Computed values

formula, space group, case, measured, method, remark, result
monoclinic Ga₂S₂Te (010) surface, Cc, slab thickness = 13.9 Å, -, HSEsol, doubtful: it includes the strain energy of another functional's geometry, surface energy γ 0.59 J m⁻²
tetragonal SrPd₄In₆ (001) surface, I4̄2m, slab thickness = 10.0 Å, -, hybrid DFT (HSE06), -, N(E) within ~0.2 eV of EF 0.531 states/eV per atom
NbMo₂Se₄Te₂, -, "Bi_Mo (next to 6 Se) in a sheet, 1 in every 6 substituted", -, r2SCAN+rVV10, -, energy of substitution 3.26 eV
hexagonal Ta₃Te₄, P6₃/m, -, -, hybrid DFT (HSE06), -, theoretical E_gap 0.00 eV
monoclinic MgZn₅S₃Se₃, Cm, "Va_S (q = 0) (next to 4 Zn), 36-atom simulation cell, with respect to the elemental phases", -, r2SCAN+SOC, doubtful: it includes the strain energy of another functional's geometry, ΔEf 4.20 eV
orthorhombic PuNiC₂ (010) surface, Amm2, slab thickness = 4.5 Å, -, DFT (PBEsol), -, N(E) within ~0.2 eV of EF 2.014 states/eV per atom; electron spin polarization in an energy window around EF 79.06 %; largest single-site spin moment (m_max) 4.449 Bohr magnetons
tetragonal Fe₅CoNi₄, P4/mmm, -, -, MEAM (force field), without LO-TO splitting, highest Γ-point phonon frequency 269 1/cm
YPt2Ge, P63/mmc, "neutral Pt vacancy, 32-atom cell, from the pure elements", -, DFT (r2SCAN), -, ΔEf 1.46 eV
nickel orthosilicate spinel, -, "Se_O, 1 in every 16 substituted", -, DFT (r2SCAN), -, lattice parameter a 8.213 Å; ⟨dNN⟩ at the dopant site 2.182 Å; ΔV/V (per-atom volumes) 6.444 %
tetragonal MgSc₂Hf (110) surface, P4/mmm, slab thickness = 4.5 Å, -, DFT (PBEsol), -, surface energy γ 1.24 J m⁻²
trigonal Li₆NCl₃, P3̄m1, -, -, hybrid DFT (HSE06), -, theoretical widest gap in the density of states around EF 3.202 eV; theoretical HOMO-LUMO energy gap ΔEHL 3.202 eV
tetragonal Ba₄PtPd₂, I4̄2d, "Au_Pt, 1 in every 4 substituted", -, DFT (PBEsol), -, N(E) within ~0.4 eV of EF 0.535 states/eV per atom
demicheleite-(Cl) (bismuth sulfochloride), Pnma, "Mg_Bi, 1 in every 8 substituted", "undoped BiSCl (SbSI type, Pnma): band gap 1.89 eV", HSE06+D3(BJ), -, theoretical widest gap in the density of states around EF 2.235 eV; theoretical HOMO-LUMO energy gap ΔEHL 0.000 eV
Fe5Sn, C2/m, "(010) surface, 8.2 Å film", -, DFT (PBEsol), -, N(E) within ~0.2 eV of EF 0.896 states/eV per atom; electron spin polarization in an energy window around EF -33.05 %; largest single-site spin moment (m_max) 2.664 Bohr magnetons
hexagonal Zr₂PdAl₃, P6₃/mmc, "Au_Pd, 1 in every 6 substituted", -, WC, doubtful: it includes the strain energy of another functional's geometry, energy of substitution 0.28 eV
Ga3Al3N4P2, P3m1, "neutral Ga-on-P antisite (site 1 of 2), 36-atom cell, from the pure elements", -, DFT (r2SCAN), -, ΔEf 1.89 eV